Calculated properties

When Ni3Sb2Se2 (P-3m1, No. 164) is calculated with r²SCAN, the transport spin polarization (negative if minority spins dominate) is 0.0 %.